Calculated properties

HCOOH* → HCO* + OH* on molybdenum(110) with a preadsorbed acac layer of 2.3 acac per nm², 1.75 nm² cell, acac: acetylacetonate by r2SCAN+rVV10//rev-vdW-DF2 (remark: the same calculation in rev-vdW-DF2 missed its lab check on clean surfaces' barriers; the layer has a lower arrangement that the search missed; the clean surface's cell may differ in width) → transition-state energy relative to that on the clean surface, both referenced to the gas phase 0.85 eV
the reaction SiH2Cl2* → SiH2Cl* + Cl* on Ru/Si-terminated CsCl-type RuSi(110) precovered with 14.4 Si per nm², 0.97 nm² cell by rev-vdW-DF2 (remark: this method missed its lab check on clean surfaces' barriers; it binds differently on the clean surface) → transition-state energy relative to that on the clean surface, both referenced to the gas phase 1.29 eV
Ta(CH3)3Cl2* → Ta(CH3)2Cl2* + CH3* on I-precovered, Si-terminated TaSi2(10-12) (6.5 I/nm²), cell cross-section 1.53 nm^2 by RPBE//rev-vdW-DF2 (remark: the surface itself rearranges; the layer rearranges into a higher form than its reference, and a lower one may exist; the search may have missed a lower arrangement of the layer; only an estimate, as no saddle converged; it binds differently on the clean surface) → transition-state energy relative to that on the clean surface, both referenced to the gas phase 1.90 eV
reaction N2H4* → 2 NH2* on Ru(10-15) precovered with 1.2 chd per nm², 1.69 nm² cell, chd: 1,3-cyclohexadiene by RPBE//rev-vdW-DF2 (remark: the clean surface's cell may differ in width) → transition-state energy relative to that on the clean surface, both referenced to the gas phase 0.31 eV
reaction Rh(hfac)(CO)2* → Rh(CO)2* + hfac* on Rh(211) precovered with 5.6 Al per nm², 1.78 nm² cell, hfac: hexafluoroacetylacetonate by r2SCAN+rVV10//rev-vdW-DF2 (remark: the same calculation in rev-vdW-DF2 missed its lab check on clean surfaces' barriers; the slab's lower magnetic state isn't used; it binds differently on the clean surface; DFT didn't follow the whole path; the clean surface's value is doubtful) → transition-state energy relative to that on the clean surface, both referenced to the gas phase 0.00 eV
SiH2Cl2* → SiHCl2* + H* on Ni-precovered, Si-terminated NiSi2(111) (15.6 Ni/nm²), cell cross-section 1.15 nm^2 by r2SCAN+rVV10//rev-vdW-DF2 (remark: the same calculation in rev-vdW-DF2 missed its lab check on clean surfaces' barriers; it binds differently on the clean surface) → transition-state energy relative to that on the clean surface, both referenced to the gas phase -2.30 eV
the reaction Ni(iPr-amd)2* → Ni(iPr-amd)* + iPr-amd* on Al/Ni-terminated NiAl(110) precovered with 8.5 H per nm², 1.64 nm² cell, iPr-amd: N,N'-diisopropylacetamidinate by optB88-vdW//rev-vdW-DF2 (remark: the same calculation in rev-vdW-DF2 missed its lab check on clean surfaces' barriers; the barrier may be far too high, as the path may not begin at the reactant's lowest pose; the surface itself rearranges; the clean surface was searched harder than the layer; DFT didn't follow the whole path; it binds differently on the clean surface) → transition-state energy relative to that on the clean surface, both referenced to the gas phase 0.77 eV
reaction SiH3CH3* → CH3* + SiH3* on Si-terminated tetragonal MoSi2(112) precovered with 16.9 Si per nm², cell cross-section 1.24 nm^2 by RPBE//rev-vdW-DF2 (remark: the layer has a lower arrangement that the search missed; the surface itself rearranges; counts from the reactant's rearranged layer; the top may be too high, as its layer is in a higher form than the reactant's; the clean surface was searched harder than the layer) → transition-state energy relative to that on the clean surface, both referenced to the gas phase 0.11 eV
the reaction ScI3* → ScI2* + I* on Al/Sc-terminated Al3Sc(111) precovered with 3.4 CH3CH(CH2)CH3 per nm², 1.16 nm² cell by optB88-vdW//rev-vdW-DF2 (remark: the same calculation in rev-vdW-DF2 missed its lab check on clean surfaces' barriers; the barrier may be too high, as the path starts above the reactants' lowest state; the saddle has no imaginary mode on a rigid slab; the layer rearranges into a higher form than its reference, and a lower one may exist) → transition-state energy relative to that on the clean surface, both referenced to the gas phase 2.11 eV
MoO2Cl* → MoO2* + Cl* on O-precovered, Si-terminated Mo3Si(110) (8.9 O/nm²), cell cross-section 1.35 nm^2 by r2SCAN+rVV10//rev-vdW-DF2 (remark: the same calculation in rev-vdW-DF2 missed its lab check on clean surfaces' barriers; the layer has a lower arrangement that the search missed; the surface itself rearranges; the layer rearranges into a higher form than its reference, and a lower one may exist) → transition-state energy relative to that on the clean surface, both referenced to the gas phase 0.50 eV
surface reaction SiH3CH3* → SiH2CH3* + H* over PtSi(011), Si-terminated, axes b < a < c, with a preadsorbed F density of 5.1 per nm², cell cross-section 1.58 nm^2 by optB88-vdW//rev-vdW-DF2 (remark: the same calculation in rev-vdW-DF2 missed its lab check on clean surfaces' barriers; it binds differently on the clean surface) → transition-state energy relative to that on the clean surface, both referenced to the gas phase -0.10 eV
Co(CH2CHCH2)(CO)3* → Co(CH2CHCH)(CO)3* + H* on Cl-precovered Co/Si-terminated CoSi(100) (6.4 Cl/nm²), cell cross-section 1.56 nm^2 by rev-vdW-DF2 (remark: this method missed its lab check on clean surfaces' barriers; the barrier may be too high, as the path starts above the reactants' lowest state; the surface itself rearranges; the layer rearranges into a higher form than its reference, and a lower one may exist) → transition-state energy relative to that on the clean surface, both referenced to the gas phase 1.58 eV
the reaction N2O* → N2* + O* on Ir(111) precovered with 7.8 Cl per nm², 1.03 nm² cell by optB88-vdW//rev-vdW-DF2 (remark: the same calculation in rev-vdW-DF2 missed its lab check on clean surfaces' barriers; the layer rearranges into a higher form than its reference, and a lower one may exist; the search may have missed a lower arrangement of the layer; it binds differently on the clean surface) → transition-state energy relative to that on the clean surface, both referenced to the gas phase 0.74 eV
reaction Si3H8* + F* → SiH3SiH2SiH2* + HF* on Si-terminated MnP-type RhSi(011) (axes b < a < c) precovered with 10.1 F per nm², cell cross-section 1.58 nm^2 by RPBE//rev-vdW-DF2 (remark: the layer has a lower arrangement that the search missed; the surface itself rearranges; the layer rearranges into a lower form than its reference; may include a further rebuilding of the surface; only an estimate, as no saddle converged; it binds differently on the clean surface; the clean surface's value is doubtful) → transition-state energy relative to that on the clean surface, both referenced to the gas phase 1.67 eV
bond scission SiHCl3* → SiHCl2* + Cl* on Ni/Si-terminated NiSi(111) bearing 1.9 coadsorbed dimethylaminopropoxide (dmap) per nm², 1.54 nm² cell, dmap: 1-dimethylamino-2-propoxide by rev-vdW-DF2 (remark: this method missed its lab check on clean surfaces' barriers; the layer has a lower arrangement that the search missed; the clean surface was searched harder than the layer; the saddle is mainly another motion than the bond's breaking; the clean surface's cell may differ in width) → transition-state energy relative to that on the clean surface, both referenced to the gas phase -0.22 eV
the reaction IrCl(CO)3* → Ir(CO)3* + Cl* on Si-terminated IrSi(011) (axes b < a < c) precovered with 7.6 I per nm², 1.57 nm² cell by rev-vdW-DF2 (remark: this method missed its lab check on clean surfaces' barriers; the saddle has no imaginary mode on a rigid slab; the layer rearranges into a higher form than its reference, and a lower one may exist; it binds differently on the clean surface) → transition-state energy relative to that on the clean surface, both referenced to the gas phase 4.32 eV